Simulation summary

r2SCAN+rVV10//rev-vdW-DF2 gives the surface reaction WO$_2$Cl$_2$* + B* ⟶ WO$_2$Cl* + BCl* on the W(110) slab (remark: the same calculation in rev-vdW-DF2 missed its lab check; a pose with a barely broken bond is lower) an E$_{TS}$ − E$_{IS}$, with the reactants adsorbed separately as the initial state of 0.62 eV.
rev-vdW-DF2//r2SCAN+rVV10 predicts that the reaction GeH3* → GeH* + H2(g) (elimination from an adsorbed fragment; the group's H leaves with one of its own H atoms) at the two atoms of one dimer (Ge-GeH3 and Ge-H) on 2×1-reconstructed Si(001), otherwise H-terminated (2.36 nm² cell) (remark: not checked against measurements; a lower path may exist) has a ΔE‡ of 1.70 eV and a reverse reaction barrier relative to the adsorbed product state of 0.56 eV.